Computed values

K2TaNbO6 [Imm2], -1% biaxial strain in the (010) plane
functional: N12
remark: doubtful: the cell's symmetry or starting geometry may have kept it from a lower structure
one-third of the trace of the high-frequency dielectric tensor: 5.819

Cd1 Cs1 K1 O2 [C2/m, no. 12]
functional: r2SCAN meta-GGA
remark: doubtful
one-third of the trace of the high-frequency dielectric tensor: 3.589
polarization-averaged long-wavelength refractive index: 1.895

Ba1 O7 Sr1 V2 [C2, no. 5]
functional: r2SCAN meta-GGA
one-third of the trace of the high-frequency dielectric tensor: 3.283
polarization-averaged long-wavelength refractive index: 1.812

Cs2KRbCa4Sb4 [I4mm]
functional: r2SCAN meta-GGA
one-third of the trace of the high-frequency dielectric tensor: 5.504
polarization-averaged long-wavelength refractive index: 2.346

Cs1 F4 K1 O2 W1 [Cm, no. 8], (001)-plane biaxial strain: +1.5%
functional: r2SCAN+D3(BJ)-ATM
one-third of the trace of the high-frequency dielectric tensor: 2.403
polarization-averaged long-wavelength refractive index: 1.550

Al1 As3 Ga2 [Cmc21, no. 36]
functional: DFT (PBEsol)
remark: doubtful
one-third of the trace of the high-frequency dielectric tensor: 11.65
lattice thermal conductivity at 300 K, averaged over x, y and z: 26.31 W m-1 K-1
isotropic average of the lattice thermal conductivity tensor at 300 K in the absence of isotopic disorder: 26.61 W m-1 K-1
polarization-averaged long-wavelength refractive index: 3.414

NaK2OCl [P4/mbm]
functional: DFT-LDA
remark: doubtful
one-third of the trace of the high-frequency dielectric tensor: 2.931
polarization-averaged long-wavelength refractive index: 1.712

YTeF [Pnma], on the lattice of YSeF
functional: r2SCAN meta-GGA
one-third of the trace of the high-frequency dielectric tensor: 6.326
polarization-averaged long-wavelength refractive index: 2.515

zinc silicate (Zn2SiO4) [Fd-3m, no. 227]
functional: r2SCAN meta-GGA
one-third of the trace of the high-frequency dielectric tensor: 3.651
polarization-averaged long-wavelength refractive index: 1.911
optical anisotropy Δn (ne − no): 0.000
expt.: Zn2SiO4 (willemite, R-3): refractive index 1.7 (single crystal, at 589 nm, single value for birefringent crystal); Zn2SiO4 (β): size of the birefringence 0.009 (at 589 nm)

Bi1 In2 S6 Sb1 [Pmn21, no. 31]
functional: r2SCAN meta-GGA
one-third of the trace of the high-frequency dielectric tensor: 8.098
polarization-averaged long-wavelength refractive index: 2.846

Bi3SbO2S4 [Cm]
functional: r2SCAN+D3(BJ)-ATM
one-third of the trace of the high-frequency dielectric tensor: 9.927
polarization-averaged long-wavelength refractive index: 3.151

Li3 S1 Se3 Ta1 [R3m, no. 160]
functional: r2SCAN meta-GGA
one-third of the trace of the high-frequency dielectric tensor: 3.148
polarization-averaged long-wavelength refractive index: 1.774
optical anisotropy Δn (ne − no): -0.029

HfZr3O8 [P1]
functional: r2SCAN meta-GGA
one-third of the trace of the high-frequency dielectric tensor: 4.955
polarization-averaged long-wavelength refractive index: 2.226

Be2 Br6 Cs1 K1 [Cm, no. 8], (100)-plane biaxial strain: +0.75%
functional: DFT (PBEsol)
one-third of the trace of the high-frequency dielectric tensor: 2.958
polarization-averaged long-wavelength refractive index: 1.720

PbFCl-type LaSeF [P4/nmm]
functional: DFT (PBEsol)
remark: doubtful
one-third of the trace of the high-frequency dielectric tensor: 6.643
polarization-averaged long-wavelength refractive index: 2.577

Cs2 O1 Rb4 Te2 [C2/m, no. 12]
functional: DFT (PBEsol)
one-third of the trace of the high-frequency dielectric tensor: 4.365
polarization-averaged long-wavelength refractive index: 2.089